DFT results

NbSe2Br2 in C2/m
functional: r2SCAN+rVV10
Bader partial charge averaged over Nb sites: 1.64 e
Bader partial charge averaged over Se sites: -0.27 e
Bader partial charge averaged over Br sites: -0.55 e

CaRuB in P-6m2
functional: r2SCAN
per-atom electron population of the occupied Ru(4d) states: 7.6
EF-referenced center of mass of the occupied Ru 4d partial DOS: -2.28 eV
per-atom electron population of the occupied B(2p) states: 2.5
EF-referenced center of mass of the occupied B 2p partial DOS: -3.07 eV

Zr4BiSb in I4mm
functional: r2SCAN
unscreened free-carrier plasma energy ħω_p: 3.52 eV
lowest principal unscreened plasma frequency: 2.38 eV
position of the lowest plasmon resonance: 16.91 eV
LSPR quality factor −ε′/ε″ (λ = 633 nm): 0.12
solar energy absorption of an opaque layer: 46 %
luminous transmittance of a 10 nm thick film: 33 %

Sc2PdGa9 in P4/mmm
functional: r2SCAN
ε1 at 633 nm: -14
imaginary relative permittivity (2nk) at 633 nm: 37

La6Ru2Zn in C2/m
functional: r2SCAN
N_5d(EF) of La in states/(eV·La atom): 0.89
N_4f(EF) of La in states/(eV·La atom): 0.083
N_4d(EF) of Ru in states/(eV·Ru atom): 0.40
N_3d(EF) of Zn in states/(eV·Zn atom): 0.011

Cs2HAsO4·2H2O in P21/c
functional: r2SCAN
per-atom electron population of the occupied Cs(5p) states: 6.0
occupied Cs 5p band centre relative to the VBM: -5.94 eV
per-atom electron population of the occupied H(1s) states: 0.4
occupied H 1s band centre relative to the VBM: -6.21 eV
per-atom electron population of the occupied As(4s) states: 0.5
occupied As 4s band centre relative to the VBM: -7.83 eV

Hf4CuN2 in Cmcm
functional: r2SCAN
per-atom electron population of the occupied Hf(5d) states: 2.8
EF-referenced center of mass of the occupied Hf 5d partial DOS: -2.67 eV
per-atom electron population of the occupied Cu(3d) states: 9.6
EF-referenced center of mass of the occupied Cu 3d partial DOS: -3.76 eV
per-atom electron population of the occupied N(2p) states: 4.1
EF-referenced center of mass of the occupied N 2p partial DOS: -5.24 eV

Mn2VF6 in P42/mnm
functional: r2SCAN+U shifted to the HSE06 gap
static refractive index n(0): 1.52
ε∞: 2.30
real part of the complex refractive index at 589 nm: 1.53
long-wavelength refractive-index anisotropy: 0.016
birefringence Δn at 589 nm: 0.015
V-number: 58

SrLaGa3O7 in Cmm2
functional: r2SCAN
r²SCAN energy gap without spin-orbit interaction: 3.98 eV

Ca2Pd3As3 in Immm
functional: r2SCAN
electronic DOS at the Fermi energy: 0.32 per eV per atom

Sc4In3Si in Pmm2
functional: r2SCAN
N_3d(EF) of Sc in states/(eV·Sc atom): 1.22
N_5s(EF) of In in states/(eV·In atom): 0.015
N_5p(EF) of In in states/(eV·In atom): 0.38
N_3p(EF) of Si in states/(eV·Si atom): 0.18

HfPd5 in Cmmm
functional: r2SCAN
elastic stiffness C44: 97.5 GPa
elastic stiffness C55: 92.0 GPa
elastic stiffness C66: 96.9 GPa